First-principles data

Formula  Space group  System  Theory  Remark  Electron band mass [m₀]  measured
CHF3  P6_3, hexagonal  pressurized to 8 GPa  r2SCAN+D3(BJ)  doubtful: two programs disagree under rVV10  2.41  -
ordered W0.25Mo0.75S1.5Se0.5  Imm2, orthorhombic  -  optB88-vdW  -  0.64  -
Al2Se5  C2/m, monoclinic  pressurized to 4.5 GPa  DFT (LDA)  -  0.20  -
2H-cuprous aluminate  P6_3/mmc, hexagonal  (10-10) plane strained biaxially by +1%  DFT (r2SCAN)  -  0.69  -
GaBa2O3Br  P4/nmm, tetragonal  pressurized to 6 GPa  DFT (PBEsol)  -  0.37  -
Zn6SSeTe4  P3m1, trigonal  -  DFT (PBEsol)  -  0.11  -
Ge2ZrSnO6  P4/mmm, tetragonal  -  DFT (r2SCAN)  -  0.31  -
C5FeO5  C2/c, monoclinic  (001) plane strained biaxially by -2%  HISS  -  3.43  -
TiGeO4  I41/amd  on the lattice of ZrGeO4  SCAN+rVV10  -  2.75  -
HfK2Br5I  I4mm, tetragonal  -  TASK  doubtful  1.37  -
Al2Sc2B3N7  Imm2, orthorhombic  -  DFT (PBEsol)  -  0.51  -
IrNaCs2Cl6  Fm-3m, cubic  in the Cs2AgIrCl6 lattice  hybrid DFT (HSE06)  -  0.64  -
cadmium sulphide  R-3m, rhombohedral  -  rev-vdW-DF2  -  0.10  CdS (phase not stated): electron mass 0.21 m_e (averaged effective mass)
Zn3HgBeSe5  Imm2, orthorhombic  -  DFT (r2SCAN)  -  0.13  -
LaY3Ge2Mo2O16  C2, monoclinic  -  DFT (r2SCAN)  doubtful  2.37  -
ordered Sr2Sn0.5Ge0.5O4  Cmmm, orthorhombic  -  MS0  -  0.39  -
C2H8IN  C2/m, monoclinic  pressurized to 4.5 GPa  HSE06+D3(BJ)  -  0.61  -
C2H4N2Se2  P2_1/c, monoclinic  pressurized to 0.5 GPa  rVV10  -  1.17  -
ordered Ba0.5Sr0.5Nb2O6  P2/m, monoclinic  (100) plane strained biaxially by -2.4%  DFT (PBEsol)  -  1.09  -
Al3In4As4P3  R3m, rhombohedral  pressurized to 3 GPa  DFT (PBEsol)  -  0.07  -
zinc metasilicate  R32, rhombohedral  -  PBEsol+D3  -  0.32  -
CrAgBaTe3  P2_1/m, monoclinic  FM state  MS1  doubtful  1.10  -
LiBSe2  I-42d  -1.5% uniaxial strain along [001], other dimensions held  hybrid DFT (HSE06)  -  0.38  -
Rb3ClBr2  P-3m1, trigonal  -  DFT (r2SCAN)  -  0.40  -